- bare W(110), tetrakis(dimethylamido)hafnium adsorbed on a full inhibitor layer of tris(dimethylamino)(methyl)silane (bound by SiMe(NMe2)3 → SiC5H15N2* + C2H6N*; 1.3 per nm²), 1.48 nm² cell: r²SCAN+rVV10 (remark: the inhibitors move aside, over an unknown barrier) minimum distance between hydrogen atoms of the molecule and hydrogen atoms of the inhibitors 2.22 Å, z(Hf, precursor) − z(top heavy atom, undisturbed layer) 3.5 Å, net Bader charge on the adsorbed molecule 0.00 e